ScInSiGeO₇ (P1, triclinic) | DFT (PBEsol) | longest distance from In to its first shell of neighbours 2.304 Å